Crystal & Symmetry & System & Functional & Remark & Result \\
\hline
non-crystalline Al$_2$O$_3$ layer over a non-crystalline InGa$_3$Zn$_2$O$_8$ underlayer & - & O atom (bonded to 1 Ga at 1.74 Å and 1 Zn at 1.81 Å with an angle of 123°; 4.0 Å from the defect's centre; 0.8 Å into the amorphous InGa3Zn2O8 from the interface) at N on O's site with added H (charge +6; 1.6 Å into the amorphous InGa3Zn2O8 from the interface) in a stack & HSE06 ΔSCF & atoms' shifts narrowly missed their lab check; one small model of the interface; includes a wider rearrangement of the stack; an unsure alignment & O 1s binding energy shift with respect to the same atom without the defect 0.16 eV \\
hexagonal cobalt metal (Co) & P6$_3$/mmc & [0001] step on the (10-10) surface, (6-1-50) vicinal slab, no reconstruction, step height 1 layer, terrace width 13.5 Å, short first interlayer spacing on the terrace, second-lowest-energy step-edge termination (PBEsol), minimum coordination number 5 at Co, evaluated at the Co site of coordination number 11 within 2.92 Å & DFT-PBEsol & - & outward relaxation perpendicular to the vicinal surface relative to the bulk-terminated position 0.06 angstrom; average bond length change relative to bulk 0.1 %; occupied d-band center relative to the Fermi level -2.19 eV; local magnetic moment 1.65 Bohr magnetons \\
amorphous In-Ga-Zn oxide (In:Ga:Zn = 1:4:1) & - & In atom (bonded to 6 O; 3.58 Å from the defect) at an O vacancy (charge 0; the missing O was bonded to 1 Ga and 2 Zn; nearest metals Zn at 1.5 Å, Ga at 1.7 Å, Zn at 1.9 Å, Ga at 3.2 Å and In at 3.6 Å) & DFT-r2SCAN & not checked against measurements; a learned potential made the glass; includes a lasting rearrangement of the glass; with the core hole its sign may differ & initial-state In 1s core-level binding energy shift relative to the In average in the defect-free film -0.47 eV; initial-state In 1s core-level binding energy shift relative to the same atom in the defect-free structure 0.08 eV \\
c-elemental silicon & - & Ge$_{\mathrm{Si}}$–S$_{\mathrm{Si}}$ complex, total magnetic moment 0 μB for q = +2 and 1 μB for q = +1 & DFT-r2SCAN & such barriers missed their lab check, and real ones can be far lower & classical barrier for hole capture at charge state +1 (configuration-coordinate diagram) 0.03 eV \\
the aqueous half-reaction [TiF(H2O)5]³⁺ + e⁻ ⇌ [TiF(H2O)5]²⁺ & - & - & PBE0-D3(BJ)/SMD//B3LYP-D4 with no outer waters and a literature proton hydration energy & the same calculation in ωB97M-V/SMD missed its lab check; the method's mean absolute error on like measurements is 0.38 V & standard redox potential (vs. SHE) 1.74 V \\
hydroxylated (111) surface of bixbyite-type Y$_2$O$_3$ with a bridging OH coverage of 3.1 nm⁻² & - & O atom (in C2H3O2; bonded to C, and to 2 Y of the surface) of reacted acetic acid (split into C2H3O2 (on Y) and H (on O)), at a coverage of 0.52/nm² & r²SCAN on r²SCAN+rVV10 geometries & other products may be lower & ground-state partial charge on O from Bader analysis -1.33 e; atoms-in-molecules (AIM) charge on O with the core vacancy present and its charge counted -0.76 e; Bader electron gain ΔN of the adsorbate in response to core ionization (overestimates the transferred charge) 0.14 \\
the reaction WO2Cl2* → WOCl2* + O* on Si-terminated tetragonal WSi2(112) precovered with 5.6 I per nm² & - & 1.24 nm² cell & harmonic transition-state theory on RPBE//rev-vdW-DF2 & the surface itself rearranges; the layer rearranges into a lower form than its reference; an adsorbed state may be short-lived; counts from the reactant's rearranged layer; the top may be too high, as its layer is in a higher form than the reactant's; may include a further rebuilding of the surface; may be too fast, as any rise to the separated fragments isn't counted; the reactant is unbound in this method, so this means little & lg(k$_{fwd}$/s⁻¹) at 200 °C 5.7; lg(k$_{fwd}$/s⁻¹) at 300 °C 7.0; lg(k$_{fwd}$/s⁻¹) at 400 °C 7.9 \\
lone molybdenum atom on copper (111) carrying 25% of a monolayer of iodine & - & - & DFT-PBEsol & not checked against measurements; the adatom is only metastable, as it can enter the surface; the adatom is metastable, as it's lower once it enters or rearranges the surface; it may sink or react before it hops; the added element's arrangement is assumed & E$_d$ (hopping, easiest direction) 0.271 eV \\
pristine anatase TiO$_2$(101) & - & reaction Ti(dmae)2* + Hdmae(g) → Ti(dmae)3* + H* (on O) (dmae = 2-dimethylaminoethoxide) at a top Ti atom (originally bonded to 5 O), in-plane supercell area: 1.55 nm2 & RPBE//r²SCAN+rVV10 & not checked against measurements; a state may be metastable; crowded by its periodic images & ΔE$_{rxn}$ for the ligand-uptake step 1.31 eV \\
amorphous Si$_{40}$O$_{70}$ cell representing SiOₓ at x = 1.75 & - & reaction Si-Si + NH3 → Si-NH2 + H-Si of one molecule with one Si-Si bond, lowest identified by screening such bonds & PBE0-D3(BJ) on r²SCAN+rVV10 geometries & the same calculation in r2SCAN+rVV10 missed its lab check on reaction energies; the glass is a bond-switching model & ΔE$_{rxn}$ (vs. free molecule + empty glass, negative = favourable) -0.83 eV \\
gaseous BO2 & - & name: boron dioxide & binary-encounter-Bethe (BEB) theory on G0W0 levels//ωB97X-D3(BJ) & not checked against measurements & σ$_{ion}$ (total, electron impact, 15 eV) 0.0998 Å²; σ$_{ion}$ (total, electron impact, 20 eV) 0.896 Å²; σ$_{ion}$ (total, electron impact, 30 eV) 2.30 Å²; σ$_{ion}$ (total, electron impact, 50 eV) 3.73 Å²; σ$_{ion}$ (total, electron impact, 70 eV) 4.25 Å²; σ$_{ion}$ (total, electron impact, 100 eV) 4.40 Å² \\
substitutional B on a Si site at the tetragonal MoSi$_2$(110)/bcc Ta(110) coincidence interface & - & area per solute 1.06 nm², surface cell ratio 3:7, relative rotation 24.7°, residual Ta strain 1.4% / -3.1% & DFT-PBEsol & the same calculation in r2SCAN missed its lab check; an idealized interface, with no sites tried inside the Ta; the conductor would break within itself first & Rice-Wang strengthening energy per solute atom (positive = strengthening, negative = embrittling), solute remaining on the MoSi$_2$ surface -0.07 eV \\